[DFT-PBEsol] ZnMg3Si4N8 (#1): mean separation ⟨d⟩ between magnesium and its 4 closest neighbors = 2.086 Å
[DFT-PBEsol] Zn2Mg2SSeTe2 (#6): mean separation ⟨d⟩ between magnesium and its 4 closest neighbors = 2.630 Å, mean separation ⟨d⟩ between zinc and its 4 closest neighbors = 2.534 Å
[DFT (LDA)] ZnHg3CdMgTe6 (#1): mean separation ⟨d⟩ between magnesium and its 4 closest neighbors = 2.751 Å
[DFT-PBEsol] Mg2Cd2S3Te (#6): mean separation ⟨d⟩ between magnesium and its 4 closest neighbors = 2.565 Å
[DFT-PBEsol] Mg6SeTe5 (Cm): mean separation ⟨d⟩ between magnesium and its 4 closest neighbors = 2.754 Å
[DFT-PBE] Sn2Zn3MgGe2N8 (#1): mean separation ⟨d⟩ between magnesium and its 4 closest neighbors = 2.069 Å
[DFT (r2SCAN)] Zn6SnMgO8 (#8): mean separation ⟨d⟩ between magnesium and its 4 closest neighbors = 1.958 Å, mean separation ⟨d⟩ between tin and its 4 closest neighbors = 2.275 Å
[r2SCAN+rVV10] MgCd2Pb3O6 (Imm2): mean separation ⟨d⟩ between magnesium and its 4 closest neighbors = 2.007 Å